Calculated properties

Compound  System  Theory  Remark  Excess s-electron population in the atomic sphere over that of the same atom in the absence of the defect
a-InGaZnO4 (cooling rate 3 K/ps)  In atom (with a share of the trapped electrons; neighbours O at 2.07, 2.15, 2.25 and 2.35 Å; nearest metal In at 2.80 Å; 2.66 Å from the defect) at interstitial H (charge -1; as a hydroxyl; nearest metals Ga at 2.4 Å, Ga at 2.5 Å, Zn at 2.5 Å, Ga at 2.6 Å and In at 2.7 Å)  r2SCAN  a learned potential made the glass; metals trap two of the electrons, and in HSE06 such forms are almost never as stable as charge +1; includes a lasting rearrangement of the glass  0.15